Calculated properties

Q: What does LAK with a full core hole on r2SCAN geometries give for an O atom (neighbours Ga at 1.95 Å (which has 4 O), Zn at 2.11 Å (4 O), Zn at 2.17 Å (5 O), In at 2.20 Å (5 O); 2.24 Å from the defect) at an O vacancy (charge +2; the missing O was bonded to 1 In, 1 Ga and 2 Zn; nearest metals Zn at 1.9 Å, Ga at 2.4 Å, Zn at 2.5 Å, In at 2.6 Å and Ga at 3.4 Å) in InGaZnO4 (amorphous) (smeared by 1 eV, energy axis anchored to the peak position measured for ZnO) (remark: such values missed their lab check; a learned potential made the glass; includes a lasting rearrangement of the glass)?
A: The onset of the O K-edge absorption (where the cross-section reaches 0.25 Mb) is 532.20 eV, the centroid of the O K-edge absorption (over 528 to 548 eV) is 538.05 eV, the peak energy of the O K-edge absorption (1st of 2 peaks) is 533.8 eV and the peak energy of the O K-edge absorption (2nd of 2 peaks) is 540.5 eV.